{"compound": "Al2Co3Si3O12", "space_group": "No. 230", "method": "r2SCAN+U", "highest phonon frequency ω_max [cm^-1]": 1039, "average phonon wavenumber [cm^-1]": 464, "Debye characteristic temperature from the first moment of the phonon spectrum [K]": 891, "max. phononic bandgap width [cm^-1]": 163, "vibrational zero-point energy [meV per atom]": 86.4, "c_v at 298 K [J/(g K)]": 0.657}
{"compound": "VTiN2", "space_group": "No. 123", "method": "r²SCAN", "highest phonon frequency ω_max [cm^-1]": 638}
{"compound": "double perovskite Ca3TeO6", "method": "r²SCAN", "highest phonon frequency ω_max [cm^-1]": 746, "highest Γ-point LO phonon wavenumber [cm^-1]": 746, "average phonon wavenumber [cm^-1]": 349, "Debye characteristic temperature from the first moment of the phonon spectrum [K]": 670, "max. phononic bandgap width [cm^-1]": 67, "vibrational zero-point energy [meV per atom]": 64.9}
{"compound": "Al5CuTe8", "space_group": "No. 5", "method": "r2SCAN+rVV10", "highest phonon frequency ω_max [cm^-1]": 363, "highest Γ-point LO phonon wavenumber [cm^-1]": 361, "average phonon wavenumber [cm^-1]": 168, "Debye characteristic temperature from the first moment of the phonon spectrum [K]": 322, "max. phononic bandgap width [cm^-1]": 76, "vibrational zero-point energy [meV per atom]": 31.2}